DFT results

Crystal; Symmetry; Case; Method; Remark; Result
MgZnSe2; P-4m2; Ta at the Zn position (TaZn), ordered phase of the alloy; r²SCAN+rVV10 with HSE06 band edges; -; highest stable charge 3 e
amorphous Ga-Zn oxide (Ga:Zn = 1:5); -; "O atom (bonded to 1 Ga and 2 Zn; 3.60 Å from the defect) at interstitial H (charge -1; as H on metal; nearest metals Zn at 1.7 Å, Zn at 1.7 Å, Zn at 2.2 Å, Zn at 2.8 Å and Zn at 3.4 Å)"; r²SCAN; "not checked against measurements; a learned potential made the glass; usually not the lowest form at this charge; without the cell's charged background, about 0.2 eV higher per unit of positive charge; with the core hole its sign may differ"; "initial-state O 1s binding-energy shift (relative to its element's mean in the defect-free film) -0.48 eV; initial-state O 1s binding-energy shift (relative to the same atom without the defect) -0.18 eV"